DFT results

| compound | system | theory | remark | energy relative to the wurtzite phase [meV per formula unit] |
|---|---|---|---|---|
| zinc-blende-type AlN alloyed with Hf, with cation-site fractions of 18.8% Hf and 6.25% compensating vacancies | zero stress, one Al36Hf9N48 special quasirandom structure (SQS) | PBEsol | not checked against measurements | 89.8 |
| rocksalt-structured Zn0.67Mg0.33O with substitutional Y (8.33% of cation sites) and charge-compensating cation vacancies (4.17% of cation sites) | zero stress, one Zn26Mg16Y4O48 special quasirandom structure (SQS) | HSE06 on r2SCAN+rVV10 geometries | the same calculation in r2SCAN+rVV10 missed its lab check | 43.5 |
| vacancy-compensated layered hexagonal Al0.67Sc0.33N (buckling fixed at zero, 18.8 cation% Zn, 6.25% of N sites vacant) | zero stress, one Al23Sc16Zn9N45 special quasirandom structure (SQS) | PBEsol | not checked against measurements | 2.6 |
| Zn+Hf co-substituted rocksalt GaN (cation-site fractions: 16.7% Zn, 16.7% Hf) | zero stress, one Ga32Zn8Hf8N48 special quasirandom structure (SQS) | PBEsol | the same calculation in r2SCAN+rVV10 missed its lab check | 499.6 |
| cubic rocksalt (B1) AlN with 4.17% boron substitution on the cation sublattice | zero stress, one Al46B2N48 special quasirandom structure (SQS) | LDA | the same calculation in r2SCAN+rVV10 missed its lab check | 253.9 |
| AlN with 16.7% cation-site In doping in the layered-hexagonal (h-BN-type) phase, layers held planar | zero stress, one Al40In8N48 special quasirandom structure (SQS) | LDA | not checked against measurements | 283.1 |
| rock salt Al0.75Sc0.25N with O on 6.25% of the anion sites and compensating vacancies on 2.08% of the cation sites | stress-free, one quasi-random Al35Sc12N45O3 cell | LDA | the same calculation in r2SCAN+rVV10 missed its lab check | 52.1 |
| cubic rocksalt (B1) AlN with 25% scandium substitution on the cation sublattice | zero stress, one Al36Sc12N48 special quasirandom structure (SQS) | PBEsol | the same calculation in r2SCAN+rVV10 missed its lab check | 84.3 |
| Al0.67Sc0.33N:Hf with compensating cation vacancies, layered hexagonal with the layers fixed flat, cation-site fractions 18.8% Hf and 6.25% vacant | zero stress, one Al20Sc16Hf9N48 special quasirandom structure (SQS) | r2SCAN | not checked against measurements | 18.1 |
| layered hexagonal (held flat) Al0.75Sc0.25N with La on 4.17% of the cation sites | stress-free, one quasi-random Al34Sc12La2N48 cell | r2SCAN+rVV10 | not checked against measurements | 174.4 |
| cubic rocksalt (B1) Ga0.75Sc0.25N with 12.5% lutetium substitution on the cation sublattice | zero stress, one Ga30Sc12Lu6N48 special quasirandom structure (SQS) | HSE06 on r2SCAN+rVV10 geometries | the same calculation in r2SCAN+rVV10 missed its lab check | 398.1 |
| AlN with 8.33% cation-site Dy doping in the layered-hexagonal (h-BN-type) phase, layers held planar | zero stress, one Al44Dy4N48 special quasirandom structure (SQS) | PBEsol | not checked against measurements | 182.4 |
| AlN with 33.3% cation-site In doping in the layered-hexagonal (h-BN-type) phase, layers held planar | zero stress, one Al32In16N48 special quasirandom structure (SQS) | LDA | not checked against measurements | 324.9 |
| rock salt AlN with La on 8.33% of the cation sites | stress-free, one quasi-random Al44La4N48 cell | r2SCAN | the same calculation in r2SCAN+rVV10 missed its lab check | 440.7 |
| cubic rocksalt (B1) Al0.75Sc0.25N with 16.7% gallium substitution on the cation sublattice | zero stress, one Al28Sc12Ga8N48 special quasirandom structure (SQS) | r2SCAN | the same calculation in r2SCAN+rVV10 missed its lab check | 288.4 |
| cubic rocksalt (B1) Al0.67Sc0.33N with 16.7% lutetium substitution on the cation sublattice | zero stress, one Al24Sc16Lu8N48 special quasirandom structure (SQS) | LDA | the same calculation in r2SCAN+rVV10 missed its lab check | -29.8 |
| rocksalt-structured Al0.67Sc0.33N with substitutional Ge (12.5% of cation sites) and charge-compensating cation vacancies (4.17% of cation sites) | zero stress, one Al24Sc16Ge6N48 special quasirandom structure (SQS) | HSE06 on r2SCAN+rVV10 geometries | the same calculation in r2SCAN+rVV10 missed its lab check | 149.6 |
| zinc-blende-type ZnO alloyed with In, with cation-site fractions of 4.17% In and 2.08% compensating vacancies | zero stress, one Zn45In2O48 special quasirandom structure (SQS) | HSE06 on r2SCAN+rVV10 geometries | not checked against measurements | 23.4 |
| zinc blende ZnO with uncompensated vacancies on 4.17% of the O sites | stress-free, Zn48O46 cell | HSE06 on r2SCAN+rVV10 geometries | not checked against measurements | 21.9 |
| (Zn, Si) co-doped layered hexagonal GaN with 12.5% Zn and 12.5% Si on the cation sites, layers held flat | zero stress, one Ga36Zn6Si6N48 special quasirandom structure (SQS) | PBEsol | not checked against measurements | 433.1 |
| cubic rocksalt (B1) Al0.75Sc0.25N with 12.5% gadolinium substitution on the cation sublattice | zero stress, one Al30Sc12Gd6N48 special quasirandom structure (SQS) | r2SCAN+rVV10 | this method missed its lab check | 212.0 |
| sphalerite-structure AlN:(Mg,Ta) with 25 at.% Mg and 12.5 at.% Ta relative to all cations | zero stress, one Al30Mg12Ta6N48 special quasirandom structure (SQS) | r2SCAN | not checked against measurements | 91.5 |
| layered hexagonal (held flat) GaN with Ca on 16.7% of the cation sites and Hf on 16.7% of the cation sites | stress-free, one quasi-random Ga32Ca8Hf8N48 cell | r2SCAN | not checked against measurements | 249.3 |
| layered hexagonal (held flat) GaN with Si on 6.25% of the cation sites and compensating vacancies on 2.08% of the cation sites | stress-free, one quasi-random Ga44Si3N48 cell | r2SCAN | not checked against measurements | 464.9 |